Y3BC3 [P4/mmm] was studied in DFT-r2SCAN, where its PDOS(EF) of yttrium 4d orbitals per eV per atom of Y equals 0.20, its PDOS(EF) of boron 2p orbitals per eV per atom of B equals 0.027 and its PDOS(EF) of carbon 2p orbitals per eV per atom of C equals 0.15. Y2NiRh3Ga4 [P-4m2] was studied in DFT-r2SCAN, where its PDOS(EF) of yttrium 4d orbitals per eV per atom of Y equals 0.58, its PDOS(EF) of nickel 3d orbitals per eV per atom of Ni equals 0.29, its PDOS(EF) of rhodium 4d orbitals per eV per atom of Rh equals 0.41, its PDOS(EF) of gallium 4s orbitals per eV per atom of Ga equals 0.048 and its PDOS(EF) of gallium 4p orbitals per eV per atom of Ga equals 0.36. Within DFT-r2SCAN, Nb4Ge2C [Pbam] is found to have a PDOS(EF) of niobium 4d orbitals per eV per atom of Nb of 0.66, a PDOS(EF) of germanium 4s orbitals per eV per atom of Ge of 0.007, a PDOS(EF) of germanium 4p orbitals per eV per atom of Ge of 0.12 and a PDOS(EF) of carbon 2p orbitals per eV per atom of C of 0.042. Within DFT-r2SCAN, Fe2TaSn [Fm-3m] is found to have a PDOS(EF) of iron 3d orbitals per eV per atom of Fe of 0.43, a PDOS(EF) of tantalum 5d orbitals per eV per atom of Ta of 0.17, a PDOS(EF) of tin 5s orbitals per eV per atom of Sn of 0.008 and a PDOS(EF) of tin 5p orbitals per eV per atom of Sn of 0.10. Within DFT-r2SCAN, In5Te [Cmmm] is found to have a PDOS(EF) of indium 5s orbitals per eV per atom of In of 0.085, a PDOS(EF) of indium 5p orbitals per eV per atom of In of 0.28, a PDOS(EF) of tellurium 5s orbitals per eV per atom of Te of 0.050 and a PDOS(EF) of tellurium 5p orbitals per eV per atom of Te of 0.24. Ca8Rh3Pd2 [Cmmm] was studied in DFT-r2SCAN, where its PDOS(EF) of calcium 3d orbitals per eV per atom of Ca equals 0.36, its PDOS(EF) of rhodium 4d orbitals per eV per atom of Rh equals 0.36 and its PDOS(EF) of palladium 4d orbitals per eV per atom of Pd equals 0.056. Within DFT-r2SCAN, Sc6MgRh5 [Immm] is found to have a PDOS(EF) of scandium 3d orbitals per eV per atom of Sc of 0.41 and a PDOS(EF) of rhodium 4d orbitals per eV per atom of Rh of 0.22. Within DFT-r2SCAN, Fe3NiPt12 [P4/mmm] is found to have a PDOS(EF) of iron 3d orbitals per eV per atom of Fe of 0.42, a PDOS(EF) of nickel 3d orbitals per eV per atom of Ni of 1.18 and a PDOS(EF) of platinum 5d orbitals per eV per atom of Pt of 0.61. Ni8Si2P [C2/m] was studied in DFT-r2SCAN, where its PDOS(EF) of nickel 3d orbitals per eV per atom of Ni equals 0.39, its PDOS(EF) of silicon 3p orbitals per eV per atom of Si equals 0.21 and its PDOS(EF) of phosphorus 3p orbitals per eV per atom of P equals 0.18. Mn3NiPt4 [I4/mmm] was studied in DFT-r2SCAN, where its PDOS(EF) of manganese 3d orbitals per eV per atom of Mn equals 0.21, its PDOS(EF) of nickel 3d orbitals per eV per atom of Ni equals 0.66 and its PDOS(EF) of platinum 5d orbitals per eV per atom of Pt equals 0.29. Sc2ZrRu3Si3 [Amm2] was studied in DFT-r2SCAN, where its PDOS(EF) of scandium 3d orbitals per eV per atom of Sc equals 0.23, its PDOS(EF) of zirconium 4d orbitals per eV per atom of Zr equals 0.35, its PDOS(EF) of ruthenium 4d orbitals per eV per atom of Ru equals 0.37 and its PDOS(EF) of silicon 3p orbitals per eV per atom of Si equals 0.12. Within DFT-r2SCAN, ordered In1.5Ga4.5Sn [Immm] is found to have a PDOS(EF) of indium 5s orbitals per eV per atom of In of 0.12, a PDOS(EF) of indium 5p orbitals per eV per atom of In of 0.23, a PDOS(EF) of gallium 4s orbitals per eV per atom of Ga of 0.091, a PDOS(EF) of gallium 4p orbitals per eV per atom of Ga of 0.26, a PDOS(EF) of tin 5s orbitals per eV per atom of Sn of 0.082 and a PDOS(EF) of tin 5p orbitals per eV per atom of Sn of 0.31.